Computed values

Si DB (Si_3 back-bonded) near SiO2/Si0.75Ge0.25(001), with Si0.75Ge0.25 strained to Si, 0.8 Å into the Si0.75Ge0.25 from interface 2, total charge 0, reaction: Si• + H2 → Si-H + H; LC-ωPBE (remark: one path at one site in one model; the released atom ends up bonded, not free; an end point may not be fully relaxed; the path dips below its end; the same calculation in HSE06 missed its lab check); energy of the final state relative to the neutral dangling bond alone and H2 in the gas: 0.62 eV